| Formula | Symmetry | Theory | Result |
|---|---|---|---|
| Tc2AgCsO8 | C2/m | r2SCAN | field gradient Vzz (Cs) -7.66 ×10²¹ V/m²; field gradient's asymmetry (Cs) 0.66; quadrupole coupling size (Cs) 0.636 MHz; highest NQR line (Cs) 0.130 MHz; field gradient Vzz (Ag) 6.72 ×10²¹ V/m²; field gradient's asymmetry (Ag) 0.95 |
| AuYb4LiO8 | Cmmm | r2SCAN | volume 12.1 Å³ per atom |